At the DD-r2SCAN level, interstitial H in zinc-blende GaAs in F-43m (in its lowest form at each charge) shows a lowest eigenvalue of the elastic dipole tensor in charge state -1, with the Fermi level at the VBM (positive for lattice expansion) of 0.7 eV, an intermediate principal double-force moment of the defect (elastic dipole, positive = expansive), charge -1, Fermi level at the top of the valence band of 1.9 eV and a maximum eigenvalue of the elastic dipole tensor P_ij for q = -1 and E_F = E_VBM (positive = expansive) of 1.9 eV.